First-principles data

| Compound | Space group | Case | Theory | Result |
|---|---|---|---|---|
| Ba2Pd6GeAs | R-3m | - | HSE06 | single-crystal elastic constant C33 114.8 GPa; single-crystal elastic constant C44 21.00 GPa; Poisson's ratio from the Hill-averaged bulk and shear moduli 0.376; vL (polycrystal) 3.831 km/s; transverse elastic wave velocity in the polycrystal 1.710 km/s; Debye temperature from elastic constants 205.4 K |
| BaPd2Si2 | P4/nmm | - | r2SCAN | single-crystal elastic constant C33 38.48 GPa; single-crystal elastic constant C44 42.25 GPa; Poisson's ratio from the Hill-averaged bulk and shear moduli 0.254; vL (polycrystal) 3.490 km/s; transverse elastic wave velocity in the polycrystal 2.004 km/s; Debye temperature from elastic constants 240.4 K |
| Rh4Ir2In2BC | I4/mmm | - | PBEsol | single-crystal elastic constant C33 470.4 GPa; single-crystal elastic constant C44 78.50 GPa; Poisson's ratio from the Hill-averaged bulk and shear moduli 0.331; vL (polycrystal) 5.361 km/s; transverse elastic wave velocity in the polycrystal 2.695 km/s; Debye temperature from elastic constants 376.2 K |
| CsGeBiCl6 | P312 | - | PBEsol | single-crystal elastic constant C33 12.85 GPa; single-crystal elastic constant C44 5.55 GPa; Poisson's ratio from the Hill-averaged bulk and shear moduli 0.370; vL (polycrystal) 2.362 km/s; transverse elastic wave velocity in the polycrystal 1.074 km/s; Debye temperature from elastic constants 109.6 K |
| Zr6RuRh | I4/mmm | - | r2SCAN | single-crystal elastic constant C33 163.5 GPa; single-crystal elastic constant C44 60.01 GPa; Poisson's ratio from the Hill-averaged bulk and shear moduli 0.321; vL (polycrystal) 4.932 km/s; transverse elastic wave velocity in the polycrystal 2.531 km/s; Debye temperature from elastic constants 310.1 K |
| ZnHfN2 | P3m1 | - | r2SCAN | single-crystal elastic constant C33 385.2 GPa; single-crystal elastic constant C44 57.82 GPa; Poisson's ratio from the Hill-averaged bulk and shear moduli 0.298; vL (polycrystal) 5.895 km/s; transverse elastic wave velocity in the polycrystal 3.164 km/s; Debye temperature from elastic constants 458.9 K |
| ZrAgGe2 | P4/nmm | - | HSE06 | single-crystal elastic constant C33 162.6 GPa; single-crystal elastic constant C44 71.77 GPa; Poisson's ratio from the Hill-averaged bulk and shear moduli 0.258; vL (polycrystal) 5.080 km/s; transverse elastic wave velocity in the polycrystal 2.900 km/s; Debye temperature from elastic constants 366.2 K |
| In2S2Te | R3m | - | rev-vdW-DF2 | single-crystal elastic constant C33 38.29 GPa; single-crystal elastic constant C44 9.59 GPa; Poisson's ratio from the Hill-averaged bulk and shear moduli 0.343 |
| CdGa2O4 (cadmium gallate) | R3m | - | HSE06 | single-crystal elastic constant C33 303.3 GPa; single-crystal elastic constant C44 41.00 GPa; Poisson's ratio from the Hill-averaged bulk and shear moduli 0.367; vL (polycrystal) 6.112 km/s; transverse elastic wave velocity in the polycrystal 2.799 km/s; Debye temperature from elastic constants 416.9 K |
| Mg2AuAlTe4 | I-42m | constrained to the Mg2AgAlTe4 lattice | PBEsol | single-crystal elastic constant C33 55.30 GPa; single-crystal elastic constant C44 18.17 GPa; Poisson's ratio from the Hill-averaged bulk and shear moduli 0.350; vL (polycrystal) 3.496 km/s; transverse elastic wave velocity in the polycrystal 1.678 km/s; Debye temperature from elastic constants 177.8 K |
| PtTeSe | P-3m1 | - | rVV10 | single-crystal elastic constant C33 47.07 GPa; single-crystal elastic constant C44 23.48 GPa; Poisson's ratio from the Hill-averaged bulk and shear moduli 0.281 |
| ScIrPdB2 | I-4m2 | - | PBEsol | single-crystal elastic constant C33 384.5 GPa; single-crystal elastic constant C44 126.9 GPa; Poisson's ratio from the Hill-averaged bulk and shear moduli 0.264; vL (polycrystal) 6.374 km/s; transverse elastic wave velocity in the polycrystal 3.611 km/s; Debye temperature from elastic constants 521.7 K |